Computed values

Ca4RhAu2 [R-3m] was studied in r²SCAN, where its rhodium 4d occupation number per atom equals 9.0, its occupied Rh 4d band center relative to the Fermi level equals -1.60 eV, its gold 5d occupation number per atom equals 9.8 and its occupied Au 5d band center relative to the Fermi level equals -4.91 eV.